Computed values

[TeO₂(H₃SiO₄)(OH)₃]2− in water, octahedral, singlet, ligand bound by 1 O, protonated at O ×3; ligand, in any protonation state: silicate
functional: ωB97M-V/SMD//B3LYP-D4 with no outer waters
Te–O(ligand) Wiberg bond index: 0.44
lowest tellurium–oxido Wiberg bond order: 0.81
maximum tellurium–oxo bond order (Wiberg): 0.82
lowest Te–OH Wiberg bond index: 0.51
maximum tellurium–hydroxide bond order (Wiberg): 0.54